Computed values

formula & space group & theory & formation energy [eV/atom] \\
\hline
Sc$_{2}$H$_{3}$P$_{3}$O$_{9}$ & P6$_{3}$/m & r²SCAN & -2.4 \\
BeRh$_{2}$Si & P4/mmm & r²SCAN & -0.8 \\